Simulation summary

Calculations on a surface O atom (bonded to H and Si, and to Sn of the adsorbate; 0.3 Å below the adsorbate-free surface's top heavy atom; one of 2 alike) beside intact adsorbed SnF4 on α-cristobalite SiO2(101) surface with 4.9 single silanol groups per nm² (coverage 0.61 × 10¹⁴ cm⁻²) with r²SCAN+rVV10 yield a bond distance R(O–H) of 0.97 angstrom, a bond distance R(O–Si) of 1.68 angstrom and a surface–adsorbate O–Sn bond length of 2.29 angstrom.